First-principles data

Calculations on Y2MgAg3 [P-3m1] with PBEsol yield a bulk resistivity at room temperature of 68.0 μΩ·cm. With Boltzmann equation in r2SCAN, with Ge's mass set to 28.1, we obtain for 9R-barium germanate [R-3m] (temperature: 300, mass of: Ge, mass: 28.1) a share of κ_lat due to interband phonon tunnelling at 300 K (r2SCAN, Boltzmann equation, mass substitution on one element) of 8.90 %, a relative weight of four-phonon processes in the scattering of heat-conducting phonons at 300 K after changing the mass of one atomic species (r2SCAN Boltzmann transport) of 6.5 %, a phonon mean free path at 50% cumulative lattice thermal conductivity at 300 K (BTE, r2SCAN, one element's mass changed) of 29.4 nm, a κL along a at 300 K (BTE, r2SCAN, one element's mass modified) of 4.99 W/(m·K), a b-axis lattice thermal conductivity at 300 K (BTE, r2SCAN) with the atomic mass of one element changed of 4.99 W/(m·K) and a c-axis lattice thermal conductivity at 300 K from the Boltzmann transport equation in r2SCAN with the atomic mass of one element altered of 7.14 W/(m·K).